Within HSE06, Cu3Si [I4/mmm] is found to have an average volume per atom of 12.0 Å³ per atom.
monoclinic InGaSTe₂ [Cc, #9] was studied in GGA-PBEsol, where its average volume per atom equals 30.4 Å³ per atom.
Within PBEsol+D3(BJ), cubic CaIn₃ [Pm3̄m, #221] is found to have a near-Fermi-level density of states (DOS, window half-width ≈ 0.2 eV) of 0.391 states/eV per atom and an average Fermi velocity of 9.819 10⁵ m/s.
Mg2Ir3Zn3 [Amm2] was studied in GGA-PBEsol, where its near-Fermi-level density of states (DOS, window half-width ≈ 0.2 eV) equals 0.527 states/eV per atom, its Voigt–Reuss–Hill shear modulus equals 63.87 GPa, its Young's modulus E in the Hill approximation equals 168.9 GPa, its Poisson's ratio from the Hill-averaged bulk and shear moduli equals 0.322, its isotropic aggregate VP equals 4.585 km s⁻¹ and its transverse acoustic velocity vT in polycrystalline form equals 2.348 km s⁻¹.